Calculated properties

crystal	space group	system	functional	remark	result
HfZrO$_{4}$	Pc	Ga$_{\mathrm{Hf}}$–N$_{\mathrm{O}}$ complex, polar orthorhombic phase, Hf and Zr in alternate (001) planes, charge +1, at a 3-fold site of O, C1 symmetry, local vibrational mode: the only one, mainly a stretch of O-N	PBEsol at r²SCAN's lattice	its lab check passed, but had no case like this	harmonic wavenumber 1015 cm-1
MgZnSe$_{2}$	P-4m2	Pd$_{\mathrm{i}}$ defect, ordered alloy	r²SCAN+rVV10	this charge state isn't settled	distance from the Pd atom to its nearest neighbour, Zn (charge +2) 2.72 Å
GaSb (F-43m) with Mg on 6.25% of the Ga sites (1.1×10²¹ cm⁻³)	-	periodic array of neutral dopants, at the undoped r2SCAN+rVV10 lattice, no spin-orbit coupling	TASK on r²SCAN geometries	not checked against measurements	band velocity relative to the undoped band's (corrected for the array's band folding, at the Fermi surface) 0.94; spectral weight kept by the unfolded band (at the Fermi surface) 90 %; share of the band on Mg (at the Fermi surface) 0.7 %; share of the band on the replaced atom before doping (at the Fermi surface) 1.5 %
a shorted capacitor of polar (Pca21) Hf0.5Zr0.5O2 (111) between Rh(111) electrodes	-	6 cation planes thick, ordered alloy, fcc Rh strained to fit the film, abrupt single-domain model, polarization counted from cubic fluorite, with 1/2 H added for each outermost cation at its top interface, polarized toward the top interface	LDA on r²SCAN+rVV10 geometries	the same calculation in HSE06 missed its lab check	electron barrier (interface that the polarization points away from) 1.75 eV; electron barrier (interface that the polarization points toward) 1.83 eV; hole barrier (interface that the polarization points away from) 2.23 eV; hole barrier (interface that the polarization points toward) 2.15 eV
a-ZrF$_{4}$	-	reaction Zr(C2H5)3* + F* + C2H6(g) → Zr(C2H5)4* + HF(g) at a top Zr atom (originally bonded to 6 F), 1.39 nm² surface cell	RPBE//r²SCAN+rVV10	not checked against measurements; one site of one small amorphous model	reaction energy of the ligand's uptake 3.34 eV
bare Cu(111) surface	-	W atom (bonded to 5 Cl, and to 3 Cu of the surface) of intact adsorbed WCl5, coverage 1.14 × 10¹⁴ cm⁻²	RPBE ΔSCF on r²SCAN+rVV10 geometries	its lab check passed, but had no case like this; may be in another magnetic state; its calibration, in a metal, may not carry over; less sure for a transition metal in a compound	core-level W 4f7/2 binding energy (from the Fermi level, calibrated to one measured line) 31.62 eV
barium and niobium co-doped o-ZrO$_{2}$ (Pbcn), dopant contents 6.25% Ba and 12.5% Nb of cation sites	-	fully relaxed, single Zr$_{26}$Nb$_{4}$Ba$_{2}$O$_{64}$ SQS	r²SCAN+rVV10	not checked against measurements	energy relative to the polar Pca21 phase 18.9 meV per formula unit
IrO$_{2}$	P4$_{2}$/mnm	Co$_{\mathrm{O}}$ defect, rich limits from the elemental reference phases or the onset of spontaneous vacancy formation, neglecting secondary compound phases	RPBE on r²SCAN geometries	not checked against measurements	solution energy (Ir-rich, Co from bulk Co) 3.42 eV; solution energy (O-rich, Co from bulk Co) 4.33 eV
amorphous In-Ga mixed oxide with a molar In-to-Ga ratio of 1:5	-	Ga atom (neighbours O at 1.80, 1.83, 1.86 and 2.05 Å; nearest metal In at 3.02 Å; 2.29 Å from the defect) at an O vacancy (charge +2; the missing O was bonded to 1 In and 2 Ga; nearest metals Ga at 1.7 Å, Ga at 2.3 Å, In at 2.5 Å, Ga at 3.0 Å and Ga at 3.2 Å)	HSE06 on r²SCAN geometries	such values missed their lab check; a learned potential made the glass	quadrupole coupling C_Q of ⁷¹Ga 29.8 MHz; field-gradient asymmetry η 0.69
amorphous InGaZn$_{4}$O$_{7}$ with an amorphous HfO$_{2}$ overlayer	-	O vacancy with added 2 H (charge +4; 1.0 Å into the amorphous InGaZn4O7 from the interface; nearest its centre are In at 2.1 Å, H at 2.1 Å and O at 2.3 Å) in a stack	PBEsol on HSE06 geometries	atoms' shifts narrowly missed their lab check; one small model of the interface; includes a wider rearrangement of the stack; the passivant doesn't stay bonded at the defect	initial-state O 1s binding-energy shift caused by the defect (one atom 5.0 Å from the defect's centre) 0.75 eV
Q³ α-cristobalite SiO$_{2}$(101) surface (4.9 SiOH nm⁻²)	-	band of the symmetric Al-O stretch of OH bonded to Al (mixed with the Al-O stretch of O bonded to Al and Si; bend of OH bonded to Al; one mode per cell) at the reacting site before the step Al-O-H* + Hf(NMe2)4 → Al-O-Hf(NMe2)3* + HNMe2 (earlier: AlMe3 monomer binds at O-H and loses Me as CH4, then H2O replaces the grafted group's Me with OH, releasing CH4 (twice)), cell area 1.6 nm²	r²SCAN+rVV10	such values missed their lab check in r2SCAN+rVV10; less sure, as it couples to atoms that were held	harmonic wavenumber 793 cm-1; harmonic wavenumber with D in place of H 770 cm-1
Al_i in amorphous W$_{2}$N	-	inserted into the largest voids, then relaxed, average over sites	RPBE on r²SCAN geometries	not checked against measurements; a learned potential made the glass; the glass settled further at some sites; an estimate, as the glass settled further at some sites	solution energy (against bulk Al) 0.11 eV